{"compound": "Ti (titanium)", "space_group": "P63/mmc", "system": "Co_Ti", "method": "r²SCAN", "Co magnetic moment [μ_B]": 1.54, "trace of the relaxation volume tensor [Å^3]": -6.6, "d_min(Co-Ti) [Å]": 2.61}
{"compound": "hydroxylated rutile SnO2(110) with 4.7 terminal OH and 4.7 μ-OH per nm²", "system": "reaction O-H* + MoO2Cl2 → O-MoO2Cl* + HCl (first ligand exchange), 1.29 nm² surface cell", "method": "r2SCAN+rVV10", "remark": "this method missed its lab check on barriers; sensitive to the slab's thickness", "ΔE‡ (from the adsorbed state) [eV]": 0.82, "transition state energy with respect to the isolated reactants [eV]": -0.22, "backward barrier from the adsorbed products [eV]": 0.14, "overall reaction barrier, maximum energy rise from any state to a subsequent state, including product desorption [eV]": 0.83}
{"compound": "β-Si3N4", "space_group": "P63/m", "system": "interstitial H next to interstitial H, charge -1, spin 1/2, about Cs symmetry, nucleus: Si with 4 N at 1.74 to 1.85 Å, with the most spin, mean of 2 alike", "method": "r2SCAN on HSE06 geometries", "remark": "this charge is never the stable one", "atomic spin population (Voronoi partitioning) [electrons]": 0.241}
{"compound": "the gas-phase dissociation ZnH(iPr) → ZnH + iPr", "method": "PBE0-D3(BJ)//ωB97X-D3(BJ)", "remark": "not checked against measurements", "energy required to break the bond at T = 0 K [eV]": 2.48}
{"compound": "gaseous NiClBr", "system": "name: bromochloronickel", "method": "PBE0-D3(BJ)//ωB97X-D3(BJ)", "remark": "not checked against measurements; a ground state's spin is unsure", "adiabatic ionisation potential (AIP) [eV]": 10.63}
{"compound": "aminated monoclinic HfO2(001), with 3.8 bridging NH2 and 3.8 bridging OH per nm²", "system": "reaction N-H* + HfCl4 → N-HfCl3* + HCl (first ligand exchange), 1.06 nm² surface cell", "method": "r2SCAN+rVV10", "remark": "this method missed its lab check on barriers; other bonds change too", "ΔE‡ (from the adsorbed state) [eV]": 1.87, "transition state energy with respect to the isolated reactants [eV]": -0.52, "backward barrier from the adsorbed products [eV]": 0.07, "overall reaction barrier, maximum energy rise from any state to a subsequent state, including product desorption [eV]": 2.16}
{"compound": "a-Al2O3 with an OH site density of 7.2 sites/nm²", "system": "reaction SiMe3Cl → SiMe3* + Cl* (SiMe3Cl = chlorotrimethylsilane), 1.11 nm² supercell", "method": "optB88-vdW//r2SCAN+rVV10", "remark": "r2SCAN+rVV10 missed its lab check on barriers; one patch of a glass that a learned potential made; the slab has a lower form", "barrier height measured from the adsorbed state [eV]": 1.16, "TS energy relative to separated reactants [eV]": 0.30}
{"compound": "the gas-phase dissociative ionization e⁻ + Sb(CF3)Cl2 → Sb(CF3)Cl⁺ + Cl + 2 e⁻", "method": "B2GP-PLYP-D3(BJ)//ωB97X-D3(BJ)", "remark": "not checked against measurements", "0 K thermochemical threshold energy [eV]": 12.02}
{"compound": "Ta⁻ + F channel of DEA to gaseous TaF", "method": "CCSD(T)//ωB97X-D3(BJ)", "remark": "not checked against measurements; includes a large, rough spin-orbit shift; spin-contaminated; an atom's spin-orbit lowering may be too small", "0 K thermochemical threshold energy [eV]": 6.02}
{"compound": "surface reaction MoOI2_ads → MoOI_ads + I_ads on single-crystal Mo(111)", "method": "rev-vdW-DF2", "breaking Mo-I bond distance at the TS [Å]": 4.25, "ν_imag of the transition state (magnitude, slab frozen) [cm⁻¹]": 32, "Bader charge on the adsorbate in the transition state (net) [e]": -1.33, "ΔZPE‡ (forward) [eV]": -0.01}
{"compound": "pyridine adsorbed on θ-TaN(0001), with a full layer of NH in the places of the next N", "system": "non-dissociative adsorption, θ = 1.12 nm⁻²", "method": "r2SCAN+rVV10", "remark": "not checked against measurements; an idealized termination", "ΔE_ads (negative means binding) [eV]": -0.49}
{"compound": "amorphous SiBCN with 8% H (modelled as Si28B24N54C8H10)", "system": "reaction Si-N + H2 → Si-H + H-N of one molecule with one Si-N bond, at one 1.77 Å bond picked as typical, with the attacked Si bonded to 4 N, and the leaving N to 1 B and 2 Si at angles of 110° and 130° to the bond", "method": "PBE0-D3(BJ) on r2SCAN+rVV10 geometries", "remark": "barely checked against measurements; the glass is a bond-switching model; this glass's gap and easiest reactions may be those of defects; probably about 0.2 eV too low, to judge by coupled cluster on molecules; the highest of 2 saddles; the attacked bond doesn't fully break", "ΔE‡ (relative to the separated gas molecule and glass) [eV]": 2.51, "Ea (from the molecule's lowest state next to the bond) [eV]": 2.71}
{"compound": "monoclinic zirconium oxide", "space_group": "P21/c", "system": "Ti_Zr, charge -2, spin 1, about C1 symmetry, nucleus: O with 3 Zr at 2.11 to 2.20 Å and 1 Ti at 2.26 Å, 2.26 Å from the atom with the most spin", "method": "r2SCAN on HSE06 geometries", "remark": "in a test radical the isotropic part was over 25% off the all-electron value", "¹⁷O isotropic hyperfine coupling constant [MHz]": 0.06, "¹⁷O anisotropic HFCC A_aniso (A∥ = A_iso + 2A_aniso) [MHz]": -1.03}
{"compound": "clean W(110) surface", "system": "reaction Hf(OiPr)4 → Hf(OiPr)3* + OiPr* (Hf(OiPr)4 = tetraisopropoxohafnium) at a full inhibitor layer of butanethiol (bound by BuSH → C4H9* + S* + ½ H2; 2.7 per nm²), less one molecule per cell,, lateral cell area 1.48 nm², under 10 Pa of gas", "method": "transition-state theory on rev-vdW-DF2//r2SCAN+rVV10", "remark": "not checked against measurements; a higher saddle may lie on the way; an unconfirmed saddle; the inhibitors move aside, over an unknown barrier; the product can fall back, so it assumes a further step that takes 1 s; with estimated vibrations", "log10 of net reaction events per site per second at 150 °C, disregarding competing reactions": -8.6, "log10 of net reaction events per site per second at 250 °C, disregarding competing reactions": -8.4, "log10 of net reaction events per site per second at 350 °C, disregarding competing reactions": -10.1}
{"compound": "CuAu-I ordered In0.5Ga0.5As", "system": "V_Ga, chemically ordered alloy, most stable configuration at every charge state", "method": "HSE", "remark": "the spin is unsure; not checked against measurements", "charge-state transition level (2−/−) referenced to the VBM [eV]": 0.36, "linear pressure coefficient of ε(-1/-2) − E_VBM [meV/GPa]": -16, "pressure coefficient of the (-1/-2) transition level relative to the conduction band, as depth below the CBM [meV/GPa]": 120}
{"compound": "the gas-phase dissociative ionization e⁻ + MnCp(OH) → Mn(OH) + Cp⁺ + 2 e⁻", "method": "B2GP-PLYP-D3(BJ)//ωB97X-D3(BJ)", "remark": "not checked against measurements", "0 K thermochemical threshold energy [eV]": 11.48}
{"compound": "diamond (carbon)", "system": "Y_C, charge state -1, free-carrier scattering neglected, defect concentration 1 × 10²⁰ cm⁻³", "method": "r2SCAN + T-matrix and Boltzmann transport", "remark": "this method missed its lab check on dopants that give free carriers", "lattice thermal conductivity κL at 300 K in the mass-only approximation for defect scattering [W/(m K)]": 565, "κL (300 K, defect IFC perturbation only) [W/(m K)]": 478}
{"compound": "ZnInGaO4", "space_group": "R3m", "system": "interstitial Mn", "method": "HSE", "remark": "the guest may have taken a host atom's site; this charge state isn't settled", "dNN(Mn–O) at q = +3 [Å]": 1.84}
{"compound": "amorphous SiO2 with 4.1 OH per nm²", "system": "reaction OH* + Hhfac → hfac* + H2O (Hhfac = hexafluoroacetylacetone (enol)), 1.45 nm² cell", "method": "HSE06-D3(BJ)//r2SCAN+rVV10", "remark": "not checked against measurements; one patch of a glass that a learned potential made; the slab has a lower form", "E(adsorbed products) − E(separated reactants) [eV]": -0.30, "overall energy change of reaction from isolated reactants to isolated products [eV]": 0.01, "reaction energy for desorption of the gaseous product [eV]": 0.31}
{"compound": "amorphous In-Ga-Zn-O (In:Ga:Zn = 5:1:6)", "system": "O atom (bonded to 2 In and 2 Zn; 3.04 Å from the defect) at an O vacancy (charge 0; the missing O was bonded to 3 In; nearest metals In at 1.3 Å, In at 2.2 Å, In at 3.0 Å, Zn at 3.3 Å and In at 3.3 Å)", "method": "r²SCAN", "remark": "not checked against measurements; a learned potential made the glass; includes a lasting rearrangement of the glass; with the core hole its sign may differ", "initial-state O 1s core-level binding energy shift relative to the O average in the defect-free film [eV]": 0.02, "ΔEB(O 1s, initial state) with respect to the same site in the defect-free cell [eV]": 0.01}
{"compound": "HCO adsorbed on Si/Ti-terminated C54-TiSi2(131) (axes a < b < c)", "method": "rev-vdW-DF2", "sum of net atomic Bader charges over the adsorbate [e]": -1.46, "work-function difference between the surface with and without the adsorbate, one adsorbate per 1.11 nm² [eV]": 0.24, "highest-frequency harmonic mode of the adsorbate [cm⁻¹]": 2578}
{"compound": "wurtzite gallium(III) nitride", "system": "Au_Ga, spin-polarized, total moment 1 μB at charge state -1 and 0 μB at charge state -2", "method": "HSE", "charge-state transition level (2−/−) referenced to the VBM [eV]": 2.21, "charge-state transition level (2−/−) under the CBM [eV]": 1.00}
{"compound": "Sr-doped polar orthorhombic ZrO2 (Pca2₁) with Sr on 3.12% of cation sites and charge-compensating vacancies on 1.56% of O sites", "system": "-3% biaxially strained (001) film, disorder represented by a single Zr31SrO63 SQS, concerted polarization flip, polar and spacer layers exchanging roles", "method": "GGA-PBEsol", "remark": "not checked against measurements", "ferroelectric switching barrier [meV per formula unit]": 51.0, "end-point energy difference of the switching path (final minus initial) at fixed dopant arrangement [meV per formula unit]": 29.1, "Ps = ΔP/2 along the c axis [μC cm⁻²]": 58.4}
{"compound": "(001) facet of θ-CuAl2, Al-terminated, with adsorbed NH", "system": "surface cell area 1.46 nm²", "method": "rev-vdW-DF2", "remark": "not checked against measurements", "E_f per adsorbate at 0.7 nm⁻² (average, referenced to NH3(g) and H2(g)) [eV]": -1.33, "E_f per adsorbate at 2.7 nm⁻² (average, referenced to NH3(g) and H2(g)) [eV]": -1.49, "E_f per adsorbate at 5.5 nm⁻² (average, referenced to NH3(g) and H2(g)) [eV]": -1.51}
{"compound": "[Ce(C5H7O2)(H2O)7]²⁺ in aqueous solution", "system": "tricapped trigonal prismatic, doublet, ligand bound by 2 carbonyl O; ligand, in any protonation state: acetylacetonate", "method": "ωB97M-V/SMD//B3LYP-D4 with no outer waters", "lowest Wiberg bond order from Ce to the ligand's carbonyl O": 0.42, "highest Wiberg bond order from Ce to the ligand's carbonyl O": 0.46, "min. Ce–O(aqua) Wiberg bond order (WBO)": 0.26, "max Wiberg BO for Ce–aqua bonds": 0.28}
{"compound": "the reaction AlHBr* → AlH* + Br* on Al-terminated Al3Ta(110)", "method": "rev-vdW-DF2", "breaking Al-Br bond distance at the TS [Å]": 3.65, "ν_imag of the transition state (magnitude, slab frozen) [cm⁻¹]": 34, "Bader charge on the adsorbate in the transition state (net) [e]": -1.07, "ΔZPE‡ (forward) [eV]": -0.04}
{"compound": "polar orthorhombic (Pca21) Hf0.5Zr0.5O2 with Mg on 6.25% of the cation sites and compensating vacancies on 3.12% of the O sites", "system": "stress-free, one quasi-random Hf15Zr15Mg2O62 cell, single domain, axis 1 the long one and 3 along the polarization as counted from fluorite", "method": "r²SCAN", "remark": "not checked against measurements", "elastic tensor component C44 [GPa]": 75, "elastic tensor component C55 [GPa]": 74, "elastic tensor component C66 [GPa]": 101}
{"compound": "H-covered Si(001)-2×1", "system": "reaction Si3H8(g) + H* → SiH3* + Si2H6(g) (exchange with a surface group; the molecule's Si atom gives one of its own H atoms to the leaving group, and takes the surface's) at a surface Ge atom next to Si, 2.36 nm² cell", "method": "r2SCAN+rVV10", "product-state bond length of the newly formed Si–Ge bond [Å]": 2.37, "product-state bond length of the newly formed Si–H bond [Å]": 1.49}
{"compound": "RuCp2 adsorbed on Ru(0001) precovered with 1.9 (Cp) per nm²", "system": "surface cell area 1.59 nm²", "method": "rev-vdW-DF2", "longest Ru-C bond length in the adsorbate [Å]": 2.19, "largest C-C bond length inside the adsorbate [Å]": 1.44}
{"compound": "amorphous indium-gallium oxide (3:1 In:Ga)", "system": "H atom (neighbours Ga at 1.54 Å (which has 3 O); nearest O at 2.46 and 2.63 Å) at interstitial H (charge -1; as H on metal; nearest metals Ga at 1.5 Å, Ga at 3.0 Å, In at 3.0 Å, Ga at 3.1 Å and Ga at 3.2 Å)", "method": "LAK on r2SCAN geometries", "remark": "such values missed their lab check, which had only other elements; a learned potential made the glass; usually not the lowest form at this charge", "²H QCC (C_Q) [MHz]": 0.088, "quadrupolar asymmetry parameter ηQ": 0.03}
{"compound": "CaF2", "space_group": "Fm-3m", "system": "interstitial C", "method": "DD-RSH-CAM", "remark": "a lower state may be missing; a charge may not be stable; the host's gap may be too wide; this method missed its lab check", "charge-state transition level (−/0) referenced to the VBM [eV]": 9.89, "charge-state transition level (−/0) under the CBM [eV]": 3.45, "charge-state transition level (2−/−) referenced to the VBM [eV]": 10.08, "charge-state transition level (2−/−) under the CBM [eV]": 3.26}
{"compound": "gas-phase reaction MoBr5 → MoBr4 + Br", "method": "PBE0-D3(BJ)", "BDE_298 [kJ/mol]": 122.0, "ΔS of reaction at T = 298 K and p = 1 bar [J/(mol K)]": 121}